Cr2Cd2C (P-3m1); DFT-r2SCAN; frequency of the lowest Γ-point optical mode 57 cm-1; maximum zone-center phonon frequency without the nonanalytic correction 697 cm-1